Calculated properties

compound, functional, magnetization M [μB/atom]
scheelite ErAsO4, HSE06, 0.5